DFT results

LaAg3Ga2 in Cmmm; r²SCAN; electrons per atom (filled shells, Ga 4s) 1.2; band centre from the Fermi level (filled shells, Ga 4s) -6.64 eV; electrons per atom (filled shells, Ga 4p) 2.5; band centre from the Fermi level (filled shells, Ga 4p) -3.00 eV
Ba2ZnInN in P21/m; r2SCAN+rVV10; electrons per atom (filled shells, Ba 5p) 6.0; band centre from the Fermi level (filled shells, Ba 5p) -13.37 eV; electrons per atom (filled shells, Zn 3d) 9.9; band centre from the Fermi level (filled shells, Zn 3d) -7.18 eV; electrons per atom (filled shells, In 5s) 1.7; band centre from the Fermi level (filled shells, In 5s) -5.09 eV
PdNb2O6 in C2/c; r²SCAN; electrons per atom (filled shells, Pd 4d) 8.5; band centre from the valence band top (filled shells, Pd 4d) -1.78 eV; electrons per atom (filled shells, Nb 4d) 2.5; band centre from the valence band top (filled shells, Nb 4d) -4.89 eV; electrons per atom (filled shells, O 2p) 4.8; band centre from the valence band top (filled shells, O 2p) -3.84 eV
HfMn3B2 in P6/mmm; r²SCAN; electrons per atom (filled shells, Hf 5d) 3.0; band centre from the Fermi level (filled shells, Hf 5d) -2.55 eV; electrons per atom (filled shells, Mn 3d) 5.8; band centre from the Fermi level (filled shells, Mn 3d) -2.41 eV; electrons per atom (filled shells, B 2p) 2.7; band centre from the Fermi level (filled shells, B 2p) -3.69 eV
BaAg2GeSe2S2 in C2; r2SCAN+rVV10; electrons per atom (filled shells, Ag 4d) 9.8; band centre from the valence band top (filled shells, Ag 4d) -4.28 eV; electrons per atom (filled shells, Ba 5p) 6.0; band centre from the valence band top (filled shells, Ba 5p) -13.56 eV; electrons per atom (filled shells, Ge 4s) 1.2; band centre from the valence band top (filled shells, Ge 4s) -11.03 eV
CuRuF5 in Imm2; r²SCAN; electrons per atom (filled shells, Cu 3d) 9.4; band centre from the Fermi level (filled shells, Cu 3d) -1.52 eV; electrons per atom (filled shells, Ru 4d) 5.8; band centre from the Fermi level (filled shells, Ru 4d) -3.43 eV; electrons per atom (filled shells, F 2p) 5.6; band centre from the Fermi level (filled shells, F 2p) -5.76 eV
Ti2V2Pd in I4/mmm; r²SCAN; electrons per atom (filled shells, Ti 3d) 2.9; band centre from the Fermi level (filled shells, Ti 3d) -1.61 eV; electrons per atom (filled shells, V 3d) 4.0; band centre from the Fermi level (filled shells, V 3d) -1.27 eV; electrons per atom (filled shells, Pd 4d) 9.2; band centre from the Fermi level (filled shells, Pd 4d) -4.12 eV
C10H9NO3S in P-1; r2SCAN+rVV10; electrons per atom (filled shells, N 2p) 3.6; band centre from the valence band top (filled shells, N 2p) -4.78 eV; electrons per atom (filled shells, S 3p) 1.7; band centre from the valence band top (filled shells, S 3p) -7.11 eV
SrPb2OsO6 in P21/c; r²SCAN; electrons per atom (filled shells, O 2p) 4.9; band centre from the Fermi level (filled shells, O 2p) -3.79 eV
thulium monoantimonide in Fm-3m; r2SCAN+rVV10; electrons per atom (filled shells, Tm 5d) 2.0; electrons per atom (filled shells, Sb 5s) 1.5; band centre from the Fermi level (filled shells, Sb 5s) -9.29 eV; electrons per atom (filled shells, Sb 5p) 3.9; band centre from the Fermi level (filled shells, Sb 5p) -2.42 eV
FrTaCl6 in C2/c; r2SCAN+rVV10; electrons per atom (filled shells, Ta 5d) 3.2; electrons per atom (filled shells, Cl 3p) 5.4; band centre from the valence band top (filled shells, Cl 3p) -1.45 eV
Ba3BiP in Pnma; r2SCAN+rVV10; electrons per atom (filled shells, Ba 5p) 6.0; band centre from the valence band top (filled shells, Ba 5p) -13.22 eV; electrons per atom (filled shells, Bi 6s) 1.8; band centre from the valence band top (filled shells, Bi 6s) -9.27 eV; electrons per atom (filled shells, Bi 6p) 4.9; band centre from the valence band top (filled shells, Bi 6p) -0.74 eV
TlUH2Cl8 in P-1; r2SCAN+rVV10; electrons per atom (filled shells, H 1s) 0.4; band centre from the valence band top (filled shells, H 1s) -5.74 eV; electrons per atom (filled shells, Cl 3p) 5.2; band centre from the valence band top (filled shells, Cl 3p) -2.29 eV
YCo3Zn2 in P6/mmm; r²SCAN; electrons per atom (filled shells, Y 4d) 2.5; band centre from the Fermi level (filled shells, Y 4d) -2.64 eV; electrons per atom (filled shells, Co 3d) 7.8; band centre from the Fermi level (filled shells, Co 3d) -2.37 eV; electrons per atom (filled shells, Zn 3d) 9.9; band centre from the Fermi level (filled shells, Zn 3d) -7.64 eV
CsAmSe2 in R-3m; r2SCAN+rVV10; electrons per atom (filled shells, Cs 5p) 5.9; band centre from the Fermi level (filled shells, Cs 5p) -8.98 eV; electrons per atom (filled shells, Am 6d) 1.9; electrons per atom (filled shells, Am 5f) 6.4; band centre from the Fermi level (filled shells, Am 5f) -0.82 eV; electrons per atom (filled shells, Se 4p) 4.7
Ba2GaTe in Cmcm; r2SCAN+rVV10; electrons per atom (filled shells, Ba 5p) 6.0; band centre from the Fermi level (filled shells, Ba 5p) -14.25 eV; electrons per atom (filled shells, Ga 4s) 1.5; band centre from the Fermi level (filled shells, Ga 4s) -5.42 eV; electrons per atom (filled shells, Ga 4p) 2.7; band centre from the Fermi level (filled shells, Ga 4p) -1.19 eV
Tl(NH3)2Br in C2/c; r2SCAN+rVV10; electrons per atom (filled shells, Tl 6s) 1.9; band centre from the valence band top (filled shells, Tl 6s) -3.09 eV; electrons per atom (filled shells, Tl 6p) 0.8; band centre from the valence band top (filled shells, Tl 6p) -1.44 eV; electrons per atom (filled shells, N 2p) 4.3; band centre from the valence band top (filled shells, N 2p) -5.11 eV
MnRh4Zn2Ge in P4/mmm; r²SCAN; electrons per atom (filled shells, Ge 4s) 1.4; band centre from the Fermi level (filled shells, Ge 4s) -9.84 eV; electrons per atom (filled shells, Ge 4p) 2.9; band centre from the Fermi level (filled shells, Ge 4p) -4.67 eV
Ca4BiAs2 in I-42d; r2SCAN+rVV10; electrons per atom (filled shells, As 4p) 4.8; band centre from the Fermi level (filled shells, As 4p) -1.34 eV
potassium lutetium double phosphate in P-3; r²SCAN; electrons per atom (filled shells, K 3p) 6.0; band centre from the valence band top (filled shells, K 3p) -11.39 eV; electrons per atom (filled shells, Lu 5d) 1.3; band centre from the valence band top (filled shells, Lu 5d) -3.60 eV; electrons per atom (filled shells, Lu 4f) 14; band centre from the valence band top (filled shells, Lu 4f) -1.68 eV
Tl3CeF7 in Cm; r²SCAN; electrons per atom (filled shells, Tl 6s) 1.8; band centre from the valence band top (filled shells, Tl 6s) -1.81 eV; electrons per atom (filled shells, Tl 6p) 0.4; band centre from the valence band top (filled shells, Tl 6p) -2.78 eV; electrons per atom (filled shells, Ce 5d) 1.2; band centre from the valence band top (filled shells, Ce 5d) -3.56 eV
MgZrIn2 in I4/mmm; r²SCAN; electrons per atom (filled shells, Zr 4d) 3.4; band centre from the Fermi level (filled shells, Zr 4d) -1.42 eV; electrons per atom (filled shells, In 5s) 1.2; band centre from the Fermi level (filled shells, In 5s) -5.48 eV; electrons per atom (filled shells, In 5p) 2.3; band centre from the Fermi level (filled shells, In 5p) -2.65 eV
TaZn2In in P4/mmm; r²SCAN; electrons per atom (filled shells, In 5p) 2.8; band centre from the Fermi level (filled shells, In 5p) -4.22 eV
MgNiAl5 in P4/mmm; r²SCAN; electrons per atom (filled shells, Ni 3d) 8.9; band centre from the Fermi level (filled shells, Ni 3d) -2.89 eV; electrons per atom (filled shells, Al 3p) 2.3; band centre from the Fermi level (filled shells, Al 3p) -3.97 eV